Calculated properties

Cd at the In position (Cd_In) in Pd2ZnIn [No. 123] (site fraction 1/8) was studied in PBEsol, where its substitution energy equals 0.00 eV.
Within PBEsol, Al at the Ge position (Al_Ge) in Hf3Ge [No. 1] (site fraction 1/8) is found to have a DOS near E_F (about ±0.4 eV) of 0.896 states/eV per atom.
Within BEEF-vdW, Ru4NiAl5 [No. 123] (remark: doubtful: it includes the strain energy of another functional's geometry) is found to have a ΔE_f of -0.68 eV/atom.
The (110) surface of Y3Ag2Al [P4/mmm] (5.0 Å film) was studied in PBEsol, where its DOS near E_F (about ±0.2 eV) equals 1.380 states/eV per atom.
Ag4In2SbAsSe8 [No. 8] was studied in HSE06, where its m_e* equals 0.48 m_e.
The (010) face of Fe3B [No. 62] (slab thickness = 16.3 Å) was studied in GAM (remark: doubtful), where its E_vac − E_F equals 3.71 eV.
A neutral Hf-site vacancy (V_Hf) in HfZrAu2Ge4 [No. 99] (32 atoms per supercell) was studied in HSE06, where its DOS near E_F (about ±0.4 eV) equals 0.352 states/eV per atom.
Within HISS, the (0001) face of Zr3NO [No. 148] (slab thickness = 20.8 Å) is found to have an E_vac − E_F of 4.19 eV.
Within PBEsol, VHf2NbO8 [No. 35] is found to have a DOS near E_F (about ±0.4 eV) of 0.322 states/eV per atom, a spin polarization near E_F of 96.59 % and a largest on-site spin moment of 1.675 Bohr magnetons.
Ba2PtCu [No. 160] was studied in HISS, where its DOS near E_F (about ±0.2 eV) equals 0.701 states/eV per atom.
The (010) surface of CsHgBrI2 [P21/m] (16.8 Å film) was studied in HSE06, where its specific surface energy equals 0.05 J m-2.
Within HSE06, the (100) face of Rh2Pd [No. 139] (slab thickness = 4.0 Å) (remark: doubtful: it includes the strain energy of another functional's geometry) is found to have a specific surface energy of 2.00 J m-2.